formula, symmetry, theory, remark, net moment [μB/atom]
ordered Cr2Se0.5S2.5, #1, r2SCAN+rVV10, the magnetic order is undecided, 0.00
V3W5Cu2, P-1, r2SCAN, the magnetic order is undecided, 0.03